First-principles data

rev-vdW-DF2//r2SCAN+rVV10 gives (1,3-cyclohexadiene)(methylcyclopentadienyl)iridium adsorbed on a full inhibitor layer of (dimethylamino)trimethylsilane (bound by SiMe3(NMe2) + H* → SiC3H9* + C2H7N; 2.8 per nm²), less one molecule per cell, on amorphous SiO2 surface with an OH density of 4.1 nm⁻² (1.45 nm² cell) (remark: not checked against measurements; one patch of a glass that a learned potential made; the slab has a lower form) an energy change on adsorption of the intact molecule (negative if bound) of -0.63 eV.
r2SCAN+rVV10 predicts that the reaction C4H10O3P* + H2O → BuPO3H2 + OH* at a full inhibitor layer of butylphosphonic acid (bound by BuPO3H2 → PC4H10O3* + ½ H2; 5.6 per nm²) on bare TiN(100) (1.78 nm² cell) (remark: this method missed its lab check on layers' densities and losses; a higher saddle may lie on the way) has a TS energy relative to separated reactants of 1.50 eV.
transition-state theory on rev-vdW-DF2//r2SCAN+rVV10 predicts that H2 adsorbed on Mo(cht)(CO)2*-decorated amorphous HfO2 (6.7 OH per nm²), made by Mo(cht)(CO)3 → Mo(cht)(CO)2* + CO (1.19 nm² cell, gas at 10 Pa) (remark: not checked against measurements; one patch of a glass that a learned potential made; the precursor's own reaction is doubtful; the reference surface relaxed to a lower form) has a log10 of the fractional coverage of physisorbed or chemisorbed intact molecules in equilibrium with the gas at 250 °C, not counting reactions of -8.0.
r2SCAN+rVV10 predicts that the reaction MoO2Cl2 → MoO2Cl2 (which only trades Cl with the surface, and is left with no bond to it) on c(2×2)-Cl phase on Cu(100), half a monolayer in the fourfold hollow sites (1.01 nm² cell) (remark: the saddle may be that of another motion) has a d_TS(Mo–Cl) of the bond cleaved in the reaction of 3.01 Å, a lower bound on the saddle-point imaginary frequency of 48 cm⁻¹ and a zero-point energy difference between the transition state and the separated reactants of 0.02 eV.
transition-state theory on rev-vdW-DF2//r2SCAN+rVV10 gives dichlorobis(cyclopentadienyl)hafnium adsorbed on a full inhibitor layer of butanethiol (bound by BuSH → C4H9S* + ½ H2; 6.1 per nm²), less one molecule per cell, on bare W(110) (1.48 nm² cell, gas at 10 Pa) (remark: not checked against measurements; the reference layer relaxed to a lower form; with estimated vibrations) a log10 of the fractional coverage of physisorbed or chemisorbed intact molecules in equilibrium with the gas at 250 °C, not counting reactions of -9.3.
r2SCAN+rVV10 gives the reaction [C4H10O3Si]H* + Hf(NMe2)4 → [C4H10O3Si]Hf(NMe2)3* + HNMe2 (Hf(NMe2)4 = tetrakis(dimethylamido)hafnium) at a full inhibitor layer of butyltrihydroxysilane (bound by Si(nBu)(OH)3 → SiC4H11O3* + ½ H2; 5.1 per nm²), less one molecule per cell, on bare ruthenium(0001) (1.57 nm² cell) (remark: not checked against measurements; the reference layer relaxed to a lower form) a TS energy relative to separated reactants of 0.41 eV and a ΔE‡ (from the adsorbed state) of 1.04 eV.